Computed values

Compound  Space group  System  expt.  Functional  Result
Ag1 Br3 K1  R-3c  -  -  r2SCAN+rVV10  mass density 4.38 g/cm^3; formation energy ΔEcp relative to the most competing phases 9 meV per atom; atomization energy per atom 2.71 eV/atom; D(EF) 0.26 per eV per atom
As1 Te1 Zr1  Immm  -  -  r2SCAN+rVV10  mass density 7.13 g/cm^3; formation energy ΔEcp relative to the most competing phases -9 meV per atom; atomization energy per atom 4.86 eV/atom; D(EF) 0.09 per eV per atom
NpOsB4  Cmmm  -  -  r²SCAN  mass density 12.63 g/cm^3; formation energy ΔEcp relative to the most competing phases -38 meV per atom; atomization energy per atom 6.76 eV/atom; D(EF) 0.42 per eV per atom
Ba2 F1 O3 Y1  P4/nmm  -  -  r²SCAN  mass density 5.49 g/cm^3; formation energy ΔEcp relative to the most competing phases 7 meV per atom; atomization energy per atom 5.98 eV/atom
Co2 Ga1 La2  C2/c  -  -  r²SCAN  mass density 7.56 g/cm^3; formation energy ΔEcp relative to the most competing phases 117 meV per atom; atomization energy per atom 4.22 eV/atom; D(EF) 0.69 per eV per atom
L21 Pd2MnIn  -  -  -  r²SCAN  mass density 9.80 g/cm^3; formation energy ΔEcp relative to the most competing phases -4 meV per atom; atomization energy per atom 4.02 eV/atom; D(EF) 0.41 per eV per atom
Al3 Li1 O9 Ti2  P3  -  -  r²SCAN  mass density 3.95 g/cm^3; formation energy ΔEcp relative to the most competing phases 37 meV per atom; atomization energy per atom 6.35 eV/atom
CoCuGa  P4mm  -  -  r²SCAN  mass density 9.05 g/cm^3; formation energy ΔEcp relative to the most competing phases 53 meV per atom; atomization energy per atom 3.90 eV/atom; D(EF) 0.29 per eV per atom
orthorhombic SrSnO3  Pnma  -  density 6.434 g/cm³ (perovskite, from unit-cell volume)  r²SCAN  mass density 6.37 g/cm^3; formation energy ΔEcp relative to the most competing phases -39 meV per atom; atomization energy per atom 5.20 eV/atom
Al4 Ir1 Pt3  R3  no spin  -  r²SCAN  mass density 12.76 g/cm^3; atomization energy per atom 5.85 eV/atom; D(EF) 0.449 per eV per atom
Ga1 H2 Y2  P-3m1  -  -  r²SCAN  mass density 4.81 g/cm^3; formation energy ΔEcp relative to the most competing phases 138 meV per atom; atomization energy per atom 3.80 eV/atom; D(EF) 0.39 per eV per atom
Ba1 Sb1 Y1  I4/mmm  -  -  r2SCAN+rVV10  mass density 5.38 g/cm^3; formation energy ΔEcp relative to the most competing phases 31 meV per atom; atomization energy per atom 4.16 eV/atom; D(EF) 0.69 per eV per atom
PbFCl-type LaSF  -  -  density 5.581 g/cm³ (tetragonal PbFCl type, X-ray density)  r²SCAN  mass density 5.51 g/cm^3; formation energy ΔEcp relative to the most competing phases -43 meV per atom; atomization energy per atom 6.05 eV/atom
CsZr4N5  R-3m  -  -  r2SCAN+rVV10  mass density 6.71 g/cm^3; formation energy ΔEcp relative to the most competing phases 15 meV per atom; atomization energy per atom 6.57 eV/atom; D(EF) 0.20 per eV per atom
As1 Cl1 O1  P2_1/c  -  -  r²SCAN  mass density 3.37 g/cm^3; formation energy ΔEcp relative to the most competing phases 48 meV per atom; atomization energy per atom 3.38 eV/atom
LuIrBi  F-43m  -  -  r2SCAN+rVV10  mass density 13.63 g/cm^3; formation energy ΔEcp relative to the most competing phases 56 meV per atom; atomization energy per atom 5.60 eV/atom; D(EF) 0.75 per eV per atom